Computed values

Q: What does rev-vdW-DF2 give for Co(CO) adsorbed on Si-terminated CoSi2(111)?
A: The net QTAIM charge on the adsorbate is -0.27 e, the Δφ on adsorption at 1.12 nm² per adsorbate is 0.21 eV and the highest unscaled harmonic adsorbate frequency ω$_{max}$ is 1993 1/cm.

Task: estimate the rev-vdW-DF2 result for MoO2Cl2 adsorbed on Mo(321) precovered with 10.8 H per nm² (1.11 nm² cell) (remark: a pose with a barely broken bond is lower; an adsorbed state may be short-lived; it may split as it lands).
Answer: net QTAIM charge on the adsorbate -2.15 e, ΔWF on adsorption -0.11 eV and highest unscaled harmonic adsorbate frequency ω$_{max}$ 530 1/cm

Q: What does rev-vdW-DF2 give for CH$_{3}$N(CH$_{2}$)CH$_{3}$ on the (110) surface of tungsten?
A: The net QTAIM charge on the adsorbate is -0.46 e, the Δφ on adsorption at 1.14 nm² per adsorbate is -0.99 eV and the highest unscaled harmonic adsorbate frequency ω$_{max}$ is 3030 1/cm.

Task: estimate the r2SCAN+rVV10 result for COS adsorbed on Si(100)-(2×1), with one Cl on each dimer atom (coverage 0.85 per nm², intact).
Answer: net atoms-in-molecules (Bader) charge on the adsorbate 0.00 e and E$_{vac}$(after adsorption) − E$_{vac}$(before adsorption) 0.03 eV